ordered Ge0.5Si0.5O2 (#65) | HSE06 | calculated Eg^dir: 5.37 eV | calculated Eg (with SOC): 5.37 eV